Calculated properties

amorphous MgSiO3, one He atom, at one cell's bottleneck, in a ring of 3 Mg, 1 Si and 4 O atoms, centred 2.02 Å from the nearest atom of the undisturbed glass, closest contact He to O 2.15 Å, at the transition state by r2SCAN+rVV10 (remark: a learned potential made the glass) → QTAIM charge of He -0.04 e, max. glass-atom displacement 0.14 angstrom, deformation energy of the glass 0.09 eV